Simulation summary

| crystal | symmetry | case | theory | density of states N(E) averaged over approximately EF ± 0.4 eV [states/eV per atom] |
|---|---|---|---|---|
| Zr3Ta3Al2C4 | P3m1 | neutral point defect V_{Zr} (site 3 of 3), 36-atom host supercell | OFR2 | 0.315 |
| ordered Hf0.5Ti0.5Te2 | Imma | - | HSE06 | 0.183 |
| Ti2SiN | R-3m | - | r2SCAN | 0.696 |
| Hf2W2C3Si | P6_3/mmc | point defect Nb_{W}, x_Nb = 25% | MS-B86bl | 0.331 |